1. α-cristobalite SiO2(101) with a single-silanol density of 4.9 nm⁻², band of the symmetric N-C stretch of CH3 bonded to N (mixed with the torsion of OH bonded to Si; Si-O stretch of OH bonded to Si; the lower in wavenumber of 2 such; one mode per cell) at the reacting site after the step O-H* + SiMe2(NMe2)2 → O-SiMe(NMe2)2* + CH4, 1.6 nm² cell: GGA-PBEsol (remark: the product may have lower forms) avg. bond length (stretching bonds) 1.466 angstrom
2. a-InGaZnO4 with 6.9 surface OH sites per nm², band of the Al-O stretch of O bonded to Al, C and Ga (mixed with the skeletal bend at O bonded to Al, C and Ga; one mode per cell) at the reacting site after the step O-AlMe(OiPr)* + H2O → O-Al(OH)(OiPr)* + CH4 (earlier: AlMe2(OiPr) monomer binds at O-H and loses Me as CH4), 1.2 nm² cell: r2SCAN+rVV10 (remark: one small patch, and a learned potential made the glass; the product may have lower forms) avg. bond length (stretching bonds) 1.837 angstrom, Cartesian interatomic force constant along the bond 9.2 eV/Å², weight of the assigned motion in the band 29 %
3. a-Si3N4 surface (4.3 NH2 nm⁻², 4.3 NH nm⁻²), band of the Si-N stretch of NH2 bonded to Si (mixed with the wag of NH2 bonded to Si; the lower in wavenumber of 2 such; one mode per cell) at the reacting site before the step N-H* + SiMe3(NMe2) → N-SiMe3* + HNMe2, 1.2 nm² cell: r2SCAN+rVV10 (remark: one small patch, and a learned potential made the glass) avg. bond length (stretching bonds) 1.737 angstrom, Cartesian interatomic force constant along the bond 18.9 eV/Å², weight of the assigned motion in the band 49 %
4. bare silicon (001) surface with a 2×1 reconstruction, band of the Si-O stretch of OH bonded to Si (mixed with the motion of the slab's own bonds; bend of OH bonded to Si; one mode per cell) at the reacting site after the step H2O(g) → OH* + H* (at the two atoms of one dimer (bare Si and bare Si)), 2.4 nm² cell: rev-vdW-DF2 (remark: the product may have lower forms) avg. bond length (stretching bonds) 1.675 angstrom